Computed values

AlBiO6Te in P-31c, No. 163; r²SCAN; elastic shear modulus: 78 GPa; elastic modulus: 200 GPa
Mg4ZnSe5 in P21; r²SCAN+rVV10; elastic shear modulus: 18 GPa; elastic modulus: 49 GPa
OsPbSc2 in Fm-3m, No. 225; r²SCAN; elastic shear modulus: 31 GPa; elastic modulus: 85 GPa
AsS2Te in P1, No. 1; r²SCAN+rVV10; elastic shear modulus: 5 GPa; elastic modulus: 13 GPa